Simulation summary

Within r2SCAN and r2SCAN+rVV10, ZnIn2Te4 (I-4) (remark: signs depend on the cell's orientation) is found to have an ions' part of the Pockels coefficient (r63) of 0.84 pm/V, an ions' part of the Pockels coefficient (r41) of 0.22 pm/V, an ions' part of the Pockels coefficient (r51) of 0.35 pm/V and an ions' part of the Pockels coefficient (r13) of 0.17 pm/V.
Within r2SCAN meta-GGA, cation-ordered orthorhombic ZnTiN₂ (remark: signs depend on the cell's orientation) is found to have an ions' part of the Pockels coefficient (r33) of 1.75 pm/V, an ions' part of the Pockels coefficient (r23) of -1.53 pm/V, an ions' part of the Pockels coefficient (r42) of -0.91 pm/V, an ions' part of the Pockels coefficient (r51) of -1.08 pm/V and an ions' part of the Pockels coefficient (r13) of -0.82 pm/V.
Ba₃Ge₆O₉N₄ (P3) was studied in r2SCAN meta-GGA (remark: signs depend on the cell's orientation), where its ions' part of the Pockels coefficient (r51) equals 0.60 pm/V, its ions' part of the Pockels coefficient (r41) equals 0.37 pm/V, its ions' part of the Pockels coefficient (r33) equals 0.14 pm/V, its ions' part of the Pockels coefficient (r22) equals 0.12 pm/V, its ions' part of the Pockels coefficient (r13) equals 0.05 pm/V and its ions' part of the Pockels coefficient (r11) equals 0.15 pm/V.
Within r2SCAN meta-GGA, sodalite-type Sr₄Al₆O₁₂Te (remark: signs depend on the cell's orientation) is found to have an ions' part of the Pockels coefficient (r41) of -0.26 pm/V.
Within r2SCAN meta-GGA, Ag₂HgSiS₄ (Pmn2₁) (remark: signs depend on the cell's orientation) is found to have an ions' part of the Pockels coefficient (r33) of -4.17 pm/V, an ions' part of the Pockels coefficient (r13) of 3.66 pm/V, an ions' part of the Pockels coefficient (r51) of 2.39 pm/V, an ions' part of the Pockels coefficient (r23) of 1.95 pm/V and an ions' part of the Pockels coefficient (r42) of 1.54 pm/V.